First-principles data

HfZrO4 in Pc, Au on Hf's site, net spin 1 μB at charge -4 and 0 μB at charge -5, in a metastable form at charge -4 | HISS (remark: one charge is never the lowest (negative U); it has rearranged away from the named sites; an unsure charge correction; the host also self-traps holes; such values missed their lab check) | vertical transition energy for radiative hole capture, initial charge state -5: 3.27 eV | Franck-Condon photoionization energy for hole release from charge -4: 5.58 eV